Computed values

Crystal  Symmetry  System  Method  Remark  Result
AuAg  #164  -  N12  doubtful  electronic density of states near the Fermi level (within about 0.4 eV) 0.331 states/eV per atom
TaNbVW  #216  (1 1 0) surface, 11.2 Å film  DFT (r2SCAN)  -  electronic density of states near the Fermi level (within about 0.2 eV) 1.168 states/eV per atom